- NiMoTiHf (P4mm, No. 99), (110) face, 6.7 Å film: vdW-DF-C09 work function Φ 3.9 eV
- Sc3AgIn2 (P-3m1), Zn substituting for Ag, 1 in 6: PET-OMAD-S (machine-learned potential) ΔE<sub>sub</sub> -0.1 eV
- Ba2BiTaO6 (R-3), Li substituting for Ta, 1 in 4: r2SCAN+rVV10 ΔE<sub>sub</sub> 8.3 eV
- ZnTi<sub>3</sub>C<sub>2</sub> MAX phase, magnesium on the titanium site (Mg<sub>Ti</sub>) (3-fold site), 1 in 24: SevenNet-0 (machine-learned potential) ΔE<sub>sub</sub> 2.1 eV
- MnLiKCl<sub>6</sub> (P312, No. 149), neutral chlorine interstitial (Cl<sub>i</sub>), 27-atom cell: HSE06 calculated E<sub>gap</sub> (HOMO-LUMO) 0.000 eV, total magnetic moment per cell 10 Bohr magnetons, max. atomic spin moment m<sub>s</sub> 3.621 Bohr magnetons
- MnCs<sub>3</sub>O<sub>3</sub> (P1, No. 1), rubidium on the cesium site (Rb<sub>Cs</sub>) (5-fold site), 1 in 12: r2SCAN+rVV10 (remark: doubtful: it includes the strain energy of another functional's geometry) ΔE<sub>sub</sub> 0.1 eV
- Fe<sub>2</sub>ThGe<sub>2</sub> (I4/mmm, No. 139), (101) face, 11.3 Å film: PBEsol surface formation energy 1.9 J m-2
- gamma-CuI (F-43m), (110) surface, 8.4 Å film: PBEsol calculated smallest valence-to-conduction band gap at the same k-point 1.714 eV; vs lab value: bulk CuI (F-43m): band gap 3.0 eV (approximate)
- Al2BP2As (I-4m2), (100) surface, 3.6 Å film: r²SCAN ionization potential 5.3 eV
- Y5Ir2O12 (C2/m): HSE06 (remark: doubtful: the cell isn't fully relaxed) max. atomic spin moment m<sub>s</sub> 0.797 Bohr magnetons
- Al<sub>2</sub>IrLa (Cmcm, No. 63), (001) face, 11.0 Å film: OFR2 electronic DOS in a window of about ±0.2 eV centered on the Fermi energy 0.613 states/eV per atom
- TlSbF6 (C2/m): PBEsol lattice constant a 8.302 Å, cell parameter along the b axis 7.024 Å, c-axis lattice parameter 5.821 Å, density 4.699 g/cc, average distance from each atom to its closest neighbor 2.020 Å, β (conventional cell) 113.6 degrees
- Rh<sub>12</sub>Nb<sub>3</sub>Ta (Im-3m, No. 229): MACE-MPA-0 (machine-learned potential) isotropic aggregate V<sub>S</sub> 3.457 km/s, Θ<sub>D</sub> (elastic) 465.6 K
- Mo<sub>3</sub>V<sub>2</sub>Nb<sub>4</sub> (P-3m1, No. 164), (11-20) face, 6.7 Å film: vdW-DF-cx calculated VBM–CBM gap 0.0 eV
- Hf2CuNi5 (Pmm2): r²SCAN density 11.51 g/cc, average distance from each atom to its closest neighbor 2.513 Å, mean Ni–neighbor distance (12 nearest neighbors) 2.623 Å, mean Cu–neighbor distance (12 nearest neighbors) 2.645 Å
- NiAs-type scandium monotelluride, boron on the tellurium site (B<sub>Te</sub>), 12.5% B: HSE06 electronic DOS in a window of about ±0.4 eV centered on the Fermi energy 0.409 states/eV per atom
- MgIr2 (P63/mmc), (10-10) surface, 13.4 Å film: HSE06 calculated VBM–CBM gap 0.0 eV
- Hf<sub>4</sub>C<sub>2</sub>AsS (P-6m2, No. 187), (11-20) face, 8.4 Å film: BEEF-vdW work function Φ 3.9 eV
- ScBi4SbTe9 (Cm), Pb substituting for Bi (site 3 of 4), 1 in 12: HSE06+D3(BJ) ΔE<sub>sub</sub> 0.2 eV
- Ti2CoZn (P4/mmm), (110) surface, 8.5 Å film: r²SCAN work function Φ 4.3 eV
- Ti2IrO5 (C2/m), (001) surface, 9.7 Å film: r²SCAN ionization potential 4.3 eV
- AlLu<sub>2</sub>LaO<sub>6</sub> (Pmn2<sub>1</sub>, No. 31), (010) face, 11.1 Å film: r²SCAN electron affinity (EA) 1.5 eV
- VTe5 (Cmcm), sheet, 1 layer: PBEsol+DMFT largest screened d-shell local moment in the paramagnetic phase 1.457 Bohr magnetons, largest instantaneous d-shell magnetic moment 2.168 Bohr magnetons
- GaAl<sub>3</sub>La<sub>4</sub> (C2/m, No. 12): PBEsol mean atomic volume 25 A^3/atom